r²SCAN with a full core hole predicts that an O atom (neighbours Ga at 1.93 Å (which has 4 O), Zn at 1.96 Å (3 O), In at 2.13 Å (5 O), In at 2.48 Å (5 O); 2.03 Å from the defect) at an O vacancy (charge +2; the missing O was bonded to 2 In and 1 Zn; nearest metals In at 1.9 Å, In at 2.3 Å, Zn at 2.4 Å, Ga at 3.4 Å and Ga at 3.5 Å) in amorphous InGaZnO4 (remark: such values missed their lab check; a learned potential made the glass; includes a lasting rearrangement of the glass) has an O K-edge XANES onset shift (same atom, with defect minus without) of 0.18 eV and a centre-of-gravity shift of the O K-edge absorption spectrum with respect to the same atom in the defect-free cell of -0.25 eV.
r²SCAN with a full core hole gives a hydroxyl's O at interstitial H (charge +1) in amorphous In-Ga-Zn-O (In:Ga:Zn = 1:1:4) (remark: such values missed their lab check; a learned potential made the glass; some sites include a lasting rearrangement of the glass) a chemical shift of the O K-edge NEXAFS onset from the same atom's defect-free value, mean across the 3 sites with 1 Ga and 2 Zn in the first coordination shell of 1.75 eV, a chemical shift of the O K-edge NEXAFS onset from the same atom's defect-free value, mean across the 4 sites with 1 In and 2 Zn in the first coordination shell of 1.94 eV, a shift of the onset of the O K-edge absorption (relative to the same atom without the defect, mean over the 3 sites where it's bonded to 3 Zn) of 1.82 eV, a first-moment (centroid) shift ΔE of the O K-edge absorption versus the same atom in the defect-free host, mean for 15 sites of 0.94 eV, a change in centroid energy of an atom's O K-edge absorption on introducing the defect, lowest of 15 sites of 0.41 eV and a shift in the center of gravity of the O K-edge absorption spectrum relative to the same atom in the defect-free structure, highest value among 15 sites of 1.45 eV.
r²SCAN with half a core hole predicts that an O atom (neighbours Ga at 1.85 Å (which has 4 O), Ga at 1.88 Å (4 O), In at 2.12 Å (5 O); 3.12 Å from the defect) at an O vacancy (charge +2; the missing O was bonded to 1 In and 2 Ga; nearest metals Ga at 2.2 Å, In at 2.6 Å, Ga at 3.0 Å, Zn at 3.4 Å and In at 3.5 Å) in amorphous In-Ga-Zn oxide (In:Ga:Zn = 1:3:2) (remark: such values missed their lab check; a learned potential made the glass; includes a lasting rearrangement of the glass) has an O K-edge XANES onset shift (same atom, with defect minus without) of 0.08 eV and a centre-of-gravity shift of the O K-edge absorption spectrum with respect to the same atom in the defect-free cell of 0.12 eV.
r²SCAN with a full core hole predicts that an O atom (neighbours In at 2.08 Å (which has 5 O), In at 2.16 Å (6 O), In at 2.19 Å (5 O), In at 2.33 Å (6 O); 2.54 Å from the defect) at an O vacancy (charge 0; the missing O was bonded to 3 In and 1 Zn; nearest metals Zn at 1.6 Å, In at 2.0 Å, In at 2.2 Å, In at 2.4 Å and In at 3.6 Å) in amorphous In-Ga-Zn-O (In:Ga:Zn = 5:1:3) (remark: such values missed their lab check; a learned potential made the glass; it may ionize in a larger cell) has an O K-edge XANES onset shift (same atom, with defect minus without) of -0.35 eV and a centre-of-gravity shift of the O K-edge absorption spectrum with respect to the same atom in the defect-free cell of -0.13 eV.
LAK with a full core hole on r²SCAN geometries predicts that an O atom (neighbours Ga at 1.84 Å (which has 4 O), Zn at 2.04 Å (4 O), Zn at 2.06 Å (4 O), In at 2.20 Å (6 O); 3.68 Å from the defect) at an O vacancy (charge +2; the missing O was bonded to 2 In, 1 Ga and 1 Zn; nearest metals In at 2.0 Å, Zn at 2.2 Å, Ga at 2.3 Å, In at 2.7 Å and Zn at 3.3 Å) in amorphous In-Ga-Zn-O (In:Ga:Zn = 1:3:6) (remark: such values missed their lab check; a learned potential made the glass; includes a lasting rearrangement of the glass) has an O K-edge XANES onset shift (same atom, with defect minus without) of 0.03 eV and a centre-of-gravity shift of the O K-edge absorption spectrum with respect to the same atom in the defect-free cell of 0.21 eV.
r²SCAN with a full core hole predicts that an O atom (of a hydroxyl; neighbours Ga at 1.95 Å (which has 4 O), Zn at 2.01 Å (4 O), In at 2.35 Å (5 O); H at 0.981 Å; 0.98 Å from the defect) at interstitial H (charge +1; as a hydroxyl; nearest metals Ga at 2.5 Å, Zn at 2.6 Å, Zn at 2.6 Å, Ga at 2.7 Å and In at 2.7 Å) in amorphous In-Ga-Zn oxide (In:Ga:Zn = 1:1:2) (remark: such values missed their lab check; a learned potential made the glass) has an O K-edge XANES onset shift (same atom, with defect minus without) of 2.23 eV and a centre-of-gravity shift of the O K-edge absorption spectrum with respect to the same atom in the defect-free cell of 0.84 eV.
r²SCAN with a full core hole predicts that an O atom (neighbours In at 2.09 Å (which has 5 O), In at 2.19 Å (6 O), In at 2.28 Å (6 O), In at 2.34 Å (5 O); 2.37 Å from the defect) at an O vacancy (charge +2; the missing O was bonded to 3 In and 1 Zn; nearest metals Zn at 2.1 Å, In at 2.2 Å, In at 2.5 Å, In at 2.7 Å and Zn at 3.4 Å) in amorphous indium-zinc oxide (1:1 In:Zn) (remark: such values missed their lab check; a learned potential made the glass) has an O K-edge XANES onset shift (same atom, with defect minus without) of -0.20 eV and a centre-of-gravity shift of the O K-edge absorption spectrum with respect to the same atom in the defect-free cell of 0.02 eV.
r²SCAN with a full core hole predicts that an O atom (neighbours Ga at 1.86 Å (which has 5 O), Zn at 1.88 Å (4 O), In at 2.20 Å (5 O); 3.08 Å from the defect) at an O vacancy (charge 0; the missing O was bonded to 3 In; nearest metals In at 1.8 Å, In at 2.0 Å, In at 2.6 Å, Ga at 3.4 Å and Ga at 4.0 Å) in amorphous In-Ga-Zn-O (In:Ga:Zn = 1:2:1) (remark: such values missed their lab check; a learned potential made the glass; includes a lasting rearrangement of the glass) has an O K-edge XANES onset shift (same atom, with defect minus without) of -0.36 eV and a centre-of-gravity shift of the O K-edge absorption spectrum with respect to the same atom in the defect-free cell of 0.06 eV.
r²SCAN with a full core hole predicts that an O atom (neighbours Ga at 1.81 Å (which has 4 O), In at 2.06 Å (6 O), In at 2.30 Å (6 O); 2.9 Å from the defect) at an O vacancy (charge 0; the missing O was bonded to 1 In and 2 Ga; nearest metals Ga at 1.6 Å, In at 2.2 Å, Ga at 3.1 Å, Ga at 3.7 Å and In at 3.8 Å) in amorphous In-Ga oxide (In:Ga = 1:1) (remark: such values missed their lab check; a learned potential made the glass) has an O K-edge XANES onset shift (same atom, with defect minus without) of -0.25 eV and a centre-of-gravity shift of the O K-edge absorption spectrum with respect to the same atom in the defect-free cell of -0.28 eV.
r²SCAN with half a core hole predicts that an O atom (of a hydroxyl; neighbours In at 2.12 Å (which has 6 O), In at 2.20 Å (6 O), In at 2.38 Å (6 O); H at 0.984 Å; 0.98 Å from the defect) at interstitial H (charge +1; as a hydroxyl; nearest metals In at 2.7 Å, In at 2.7 Å, In at 2.8 Å, In at 3.0 Å and In at 3.1 Å) in amorphous In-Ga-Zn-O (In:Ga:Zn = 4:1:1) (remark: such values missed their lab check; a learned potential made the glass; the structure isn't a minimum in HSE06; includes a lasting rearrangement of the glass) has an O K-edge XANES onset shift (same atom, with defect minus without) of 2.01 eV and a centre-of-gravity shift of the O K-edge absorption spectrum with respect to the same atom in the defect-free cell of 1.69 eV.
r²SCAN with half a core hole predicts that an O atom (neighbours Ga at 1.87 Å (which has 4 O), Ga at 1.90 Å (4 O), Ga at 1.92 Å (4 O); 2.81 Å from the defect) at an O vacancy (charge 0; the missing O was bonded to 3 Ga; nearest metals Ga at 1.5 Å, Ga at 1.6 Å, Ga at 2.2 Å, Ga at 3.4 Å and Ga at 3.5 Å) in amorphous Ga2O3 (remark: such values missed their lab check; a learned potential made the glass) has an O K-edge XANES onset shift (same atom, with defect minus without) of 0.05 eV and a centre-of-gravity shift of the O K-edge absorption spectrum with respect to the same atom in the defect-free cell of -0.11 eV.
r²SCAN with a full core hole predicts that an O atom (of a hydroxyl; neighbours Zn at 2.07 Å (which has 4 O), In at 2.12 Å (5 O); H at 0.981 Å; 0.98 Å from the defect) at interstitial H (charge +1; as a hydroxyl; nearest metals Zn at 2.4 Å, In at 2.7 Å, In at 2.7 Å, In at 2.7 Å and Ga at 3.4 Å) in amorphous In-Ga-Zn-O (In:Ga:Zn = 3:1:2) (remark: such values missed their lab check; a learned potential made the glass) has an O K-edge XANES onset shift (same atom, with defect minus without) of 2.27 eV and a centre-of-gravity shift of the O K-edge absorption spectrum with respect to the same atom in the defect-free cell of 1.15 eV.
LAK with a full core hole on r²SCAN geometries predicts that an O atom (of a hydroxyl; neighbours In at 2.18 Å (which has 5 O), In at 2.28 Å (6 O), In at 2.38 Å (5 O); H at 0.977 Å; 0.98 Å from the defect) at interstitial H (charge +1; as a hydroxyl; nearest metals In at 2.6 Å, Ga at 2.6 Å, In at 2.7 Å, Ga at 2.8 Å and In at 2.8 Å) in amorphous In-Ga-Zn-O (In:Ga:Zn = 2:1:1) (remark: such values missed their lab check; a learned potential made the glass) has an O K-edge XANES onset shift (same atom, with defect minus without) of 2.46 eV and a centre-of-gravity shift of the O K-edge absorption spectrum with respect to the same atom in the defect-free cell of 1.03 eV.
r²SCAN with half a core hole gives an O atom (neighbours Ga at 1.84 Å (which has 4 O), In at 2.11 Å (5 O), In at 2.21 Å (6 O); 2.57 Å from the defect) at an O vacancy (charge 0; the missing O was bonded to 2 In and 2 Ga; nearest metals Ga at 1.8 Å, In at 1.9 Å, Ga at 2.2 Å, In at 2.7 Å and Ga at 3.3 Å) in amorphous indium-gallium oxide (3:1 In:Ga) (remark: such values missed their lab check; a learned potential made the glass; it may ionize in a larger cell) an O K-edge XANES onset shift (same atom, with defect minus without) of -0.08 eV and a centre-of-gravity shift of the O K-edge absorption spectrum with respect to the same atom in the defect-free cell of -0.04 eV.
LAK with a full core hole on r²SCAN geometries predicts that an O atom (neighbours In at 2.02 Å (which has 5 O), In at 2.19 Å (6 O), In at 2.20 Å (7 O); 2.93 Å from the defect) at an O vacancy (charge +2; the missing O was bonded to 1 In and 3 Zn; nearest metals Zn at 1.8 Å, Zn at 2.4 Å, Zn at 2.5 Å, Zn at 2.9 Å and In at 3.2 Å) in amorphous In-Ga-Zn oxide (In:Ga:Zn = 5:1:6) (remark: such values missed their lab check; a learned potential made the glass) has an O K-edge XANES onset shift (same atom, with defect minus without) of -0.17 eV and a centre-of-gravity shift of the O K-edge absorption spectrum with respect to the same atom in the defect-free cell of -0.18 eV.
LAK with a full core hole on r²SCAN geometries predicts that an O atom (of a hydroxyl; neighbours In at 2.08 Å (which has 5 O), In at 2.13 Å (6 O); H at 0.970 Å; 0.97 Å from the defect) at interstitial H (charge +1; as a hydroxyl; nearest metals In at 2.5 Å, In at 2.7 Å, Ga at 2.7 Å, In at 2.8 Å and In at 2.9 Å) in amorphous In-Ga-Zn-O (In:Ga:Zn = 10:1:1) (remark: such values missed their lab check; a learned potential made the glass; includes a lasting rearrangement of the glass) has an O K-edge XANES onset shift (same atom, with defect minus without) of 2.15 eV and a centre-of-gravity shift of the O K-edge absorption spectrum with respect to the same atom in the defect-free cell of 1.05 eV.